Simulation summary

Formula & Space group & Method & net magnetization [μB/atom] \\
\hline
Mn$_{40}$Fe$_{15}$P & #1 & r2SCAN meta-GGA & 0.00 \\
Sb(SeO$_{3}$)F$_{3}$ & #166 & vdW-DF-cx & 0.00 \\